DFT results

According to PBEsol, TiNb2Ru4Al in R-3m has an incompressibility of 248 GPa.
At the r2SCAN level, SiC2N4 in Pn-3m ((001)-plane biaxial strain: +1%) shows an E_strain of -0.195 meV atom⁻¹ and a mean in-plane normal stress in the tension-positive convention of -0.093 GPa.
At the r2SCAN+D3(BJ) level, BiAs7S12 in Pm (at the lattice parameters of BiAs7Se12) shows a computed electronic band gap of 0.87 eV.
At the PBEsol level, Zr3TaAu8 in Immm shows a volume of 17.7 Å³ per atom.
According to PBEsol, Ti2NbGe2 in P4/mbm has a volume of 15.8 Å³ per atom.
At the HISS level, PbGe3SSe3 in Cm (uniaxial [010] strain of -1.5%) shows a computed direct band gap of 1.113 eV, an E_strain of 0.876 meV atom⁻¹ and an axial stress under uniaxial loading (tensile positive) of -0.730 GPa.
At the PBEsol level, HfZrOsCo in F-43m shows a density of states N(E) averaged over approximately E_F ± 0.2 eV of 0.503 states/eV per atom, an average band velocity magnitude at E_F of 4.081 10⁵ m/s, an electron spin polarization in an energy window around E_F of 39.51 %, a G_VRH of 78.87 GPa, an E_Hill of 208.2 GPa and an elastic tensor component C11 of 299.9 GPa.
At the r2SCAN+rVV10 level, WOBr2I2 in P-1 (ordering with P-1 symmetry, 71% of pairs unlike) (remark: doubtful) shows a hole effective mass (harmonic mean over directions) of 0.710 mₑ.